{"formula": "Lu4Hf3O12", "sg": "P-1", "case": "(100) surface, 12.0 Å film", "xc": "GGA-PBEsol", "electron affinity χ [eV]": 2.0}
{"formula": "monoclinic HgK₂SeTe", "sg": "P2₁/m, No. 11", "case": "(010)-oriented surface, 9.1 Å film", "xc": "HISS+SOC", "electron affinity χ [eV]": 2.5}
{"formula": "monoclinic WSrBa₂O₆", "sg": "C2/m, No. 12", "case": "(010)-oriented surface, 6.0 Å film", "xc": "GGA-PBEsol", "electron affinity χ [eV]": 1.9}
{"formula": "orthorhombic SnAg₂Se₃", "sg": "Cmc2₁, No. 36", "case": "(010)-oriented surface, 7.3 Å film", "xc": "r²SCAN", "electron affinity χ [eV]": 4.6}
{"formula": "orthorhombic strontium peroxide (SrO₂)", "sg": "Cmcm, No. 63", "case": "(100)-oriented surface, 7.7 Å film", "xc": "EV93", "electron affinity χ [eV]": 1.6}
{"formula": "Sn₂TiS₆", "case": "isolated sheet", "xc": "r²SCAN", "electron affinity χ [eV]": 6.2}
{"formula": "orthorhombic Al₂InN₃", "sg": "Imm2, No. 44", "case": "(100)-oriented surface, 9.6 Å film", "xc": "r²SCAN", "electron affinity χ [eV]": 3.7}
{"formula": "monoclinic Cd₂Cs₂OSe₂", "sg": "C2/m, No. 12", "case": "(010)-oriented surface, 10.8 Å film", "xc": "HSE", "electron affinity χ [eV]": 2.4}
{"formula": "tetragonal Rb₂TeBr₄I₂", "sg": "I4/m, No. 87", "case": "(101)-oriented surface, 6.4 Å film", "xc": "BEEF-vdW", "electron affinity χ [eV]": 4.0}
{"formula": "Y2ScN3", "sg": "Immm", "case": "(010) surface, 7.1 Å film", "xc": "GGA-PBEsol", "electron affinity χ [eV]": 3.1}
{"formula": "beta-arsenic tritelluride", "case": "isolated sheet, 1 layer", "xc": "HISS+SOC", "electron affinity χ [eV]": 4.2}
{"formula": "orthorhombic CuLuO₃", "sg": "Pnma, No. 62", "case": "(100)-oriented surface, 12.2 Å film", "xc": "r2SCAN+D3(BJ)-ATM", "electron affinity χ [eV]": 5.8}
{"formula": "rhombohedral InSbTe₂", "sg": "R3m, No. 160", "case": "(112̄0)-oriented surface, 4.3 Å film", "xc": "GGA-PBEsol", "electron affinity χ [eV]": 3.7}
{"formula": "YScO4", "sg": "Cm", "case": "(010) surface, 7.1 Å film", "xc": "GGA-PBEsol", "electron affinity χ [eV]": 1.5}
{"formula": "tetragonal TcKRb₂O₄", "sg": "I4̄, No. 82", "case": "(100)-oriented surface, 15.8 Å film", "xc": "r²SCAN", "electron affinity χ [eV]": 2.4}
{"formula": "monoclinic Sn₄PbSe₅", "sg": "C2/m, No. 12", "case": "(100)-oriented surface, 18.3 Å film", "xc": "LAK", "remark": "doubtful: the cells may differ in a second way, such as a distortion that only some of them made, so their differences needn't come from the stated change", "electron affinity χ [eV]": 4.2}